Computed values

We ran HSE12 on a nanosheet of Hf3Ti2S5Se5 [Cm] (2 layers) and found that its electron affinity (EA) is 5.15 eV. When a (110)-oriented surface of La2AgP2O [C2/m] (4.0 Å film) is calculated with PBEsol, the electron affinity (EA) is 2.22 eV. When a (100)-oriented surface of GdFeO3-type BiMnO3 (5.6 Å film) is calculated with r2SCAN, the electron affinity (EA) is 4.69 eV. When a (11-20)-oriented surface of KNaPH [P3m1] (7.4 Å film) is calculated with r2SCAN, the electron affinity (EA) is 1.93 eV. When a (100)-oriented surface of Sr2MnO3Cl [P4/nmm] (5.8 Å film) is calculated with LDA, the electron affinity (EA) is 3.16 eV. We ran LDA on a (111)-oriented surface of CdO [Pm-3n] (5.4 Å film) and found that its electron affinity (EA) is 4.99 eV. When the (010) surface of LaTl5Te4 [C2/m] (4.6 Å film) is calculated with HSE06, the electron affinity (EA) is 3.05 eV. When a sheet of In2TeSe is calculated with HSE06 (remark: doubtful), the electron affinity (EA) is 4.24 eV.